With GGA-PBEsol, we obtain for PbZn4SSe4 (space group R3m) (remark: without LO-TO splitting) a highest phonon wavenumber at q = 0 (without LO–TO splitting) of 289 cm⁻¹.
Calculations on Cs₄InF₅ (space group I4) with GGA-PBEsol (remark: without LO-TO splitting) yield a highest phonon wavenumber at q = 0 (without LO–TO splitting) of 306 cm⁻¹.